Calculated properties

[PBEsol] Zr2HfS6 (space group P-3m1), O_i^×, 36-atom supercell, referenced to the pure elements (remark: doubtful: it includes the strain energy of another functional's geometry): formation enthalpy = -1.24 eV
[PBE+D3(BJ)] L-antimony(III) oxide fluoride, Va_Sb^×, 24-atom supercell, referenced to the pure elements (remark: doubtful): formation enthalpy = 5.60 eV
[BLYP] ordered Ta0.5Nb0.5Ru3 (space group P4/mmm), Ru_Ta^×, 32-atom supercell, referenced to the pure elements (remark: doubtful: it includes the strain energy of another functional's geometry): formation enthalpy = 0.73 eV
[PBE] CuInSe2 (space group P3m1), neutral Cu-on-In antisite, 36-atom cell, from the pure elements: formation enthalpy = 0.23 eV